compound & space group & system & functional & remark & mean atomic volume [A^3/atom] \\
\hline
C12H12As2S2 & P-1 & at 3 GPa & HSE06+D3 & - & 10.0 \\
Sn2 Sr3 Zn2 & Immm & +3% biaxial strain parallel to (001) & r2SCAN & - & 32.4 \\
SnHgZn2S4 & I-42m & - & PET-MAD-S 1.6 (machine-learned potential) & - & 24.2 \\
Fe2 Hf3 Ni1 & I4/mmm & I4/mmm configuration, 56% heteroatomic pairs & vdW-DF3-opt1 & - & 15.0 \\
Al1 As1 In5 P7 & R3m & -3% biaxial strain parallel to (0001) & GFN1-xTB (tight binding) & - & 23.8 \\
Pd2 Pt1 Yb1 & P4/mmm & -1.6% biaxial strain parallel to (001) & r2SCAN & doubtful & 16.7 \\
Rb3FeO4 & I4/mmm & - & HSE06 & - & 20.3 \\
Hf1 Nb2 Pd15 Si3 & Cmmm & uniaxial strain ε = -0.8% along [010] & PBEsol & - & 15.1 \\
C6H6Br2As2O & P-1 & - & rVV10 & - & 14.8 \\
Al1 As1 In1 Sb1 & Pmc21 & - & PBEsol & - & 28.4 \\
C4 N1 V4 W1 & R-3m & - & HSE06 & - & 9.0 \\
ordered GaP0.5As0.5 & Cm & +2% biaxial strain parallel to (010) & GFN1-xTB (tight binding) & - & 23.8 \\